DFT results

## hexagonal La2O3 in P-3m1, Zr on La's site next to interstitial H, charge -2
r2SCAN results
net Bader charge of one lanthanum atom located 4.8 Å from the centre of the defect: 2.07 e
net Bader charge of one oxygen atom located 5.1 Å from the centre of the defect: -1.37 e
average Bader charge of 2 La atoms 6.3 Å from the defect center: 2.07 e